Simulation summary

- Bi₂AlFeO₆ (space group R3), [0001] axis strained uniaxially by -3%: DFT-PBEsol (remark: not the ground state) a-axis lattice constant 5.501 Å, c-axis lattice parameter 13.15 Å, crystal density 8.626 g/cc, average nearest-neighbor distance 2.003 Å, shortest Bi–neighbor distance in the first coordination shell 2.338 Å, longest Bi–neighbour distance in the first coordination sphere 2.431 Å
- VReSe₂S₂, atomically thin sheet, uniaxial ΔL/L0 = -0.5% along the in-plane direction orthogonal to a shortest lattice vector: DFT-PBE a-axis lattice constant 3.203 Å, lattice parameter b 5.522 Å, average nearest-neighbor distance 2.395 Å, thickness between the outermost atoms 3.380 Å, shortest S–neighbor distance in the first coordination shell 2.337 Å, longest S–neighbour distance in the first coordination sphere 2.381 Å
- Y2Mg3Cd5 (space group Amm2): DFT-r2SCAN a-axis lattice constant 6.283 Å, lattice parameter b 7.026 Å, c-axis lattice parameter 10.98 Å, crystal density 5.571 g/cc, average nearest-neighbor distance 2.845 Å
- BGaOSi (space group P3m1), at 10 GPa: DFT-PBEsol a-axis lattice constant 3.241 Å, c-axis lattice parameter 5.336 Å, crystal density 4.264 g/cc, average nearest-neighbor distance 1.794 Å, average of the 3 shortest interatomic distances from the Si site 1.978 Å